* a-SiO2 (4.1 OH/nm²), reaction C6H4N3* + H2 → benzotriazole + H* at a full inhibitor layer of benzotriazole (bound by benzotriazole + OH* → C6H4N3* + H2O; 2.1 per nm²), cell footprint 1.45 nm²: ωB97M-V//r²SCAN+rVV10 (remark: r2SCAN+rVV10 missed its lab check on layers' densities and losses; one patch of a glass that a learned potential made; the slab has a lower form) activation barrier (from the adsorbed state) 1.73 eV, transition-state energy (relative to the separated reactants) 1.64 eV, reaction energy (from the separated reactants to the adsorbed products) -0.01 eV, reaction energy (from the separated reactants to the separated products) 0.97 eV, desorption energy of the gaseous product 0.98 eV
* Si(111) surface with each topmost Si atom bonded to one H atom, etch step (*Si)GeBr3 + HCl(g) → *SiH + GeBr3Cl(g) (HCl breaking the last Ge-Si back bond), computational cell spanning 1.15 nm² in the surface plane: r²SCAN+rVV10 (remark: this method missed its lab check on barriers) activation barrier (from the adsorbed state) 2.47 eV, transition-state energy (relative to the separated reactants) 2.23 eV, reverse barrier (from the adsorbed products) 2.28 eV, overall barrier (largest rise from any state to a later one, desorption included) 2.47 eV